Calculated properties

crystal  symmetry  system  method  average DOS within approximately ±0.4 eV of the Fermi level [states/eV per atom]
Sr2CaAu2  P4/mbm  neutral Sr vacancy, 40-atom cell  r2SCAN+SOC  0.575